{"compound": "tetragonal triiron boride", "space_group": "I-42m, no. 121", "system": "-1.2% biaxial strain in the (100) plane", "method": "MVS", "magnetic moment per atom [μ_B/atom]": 1.76}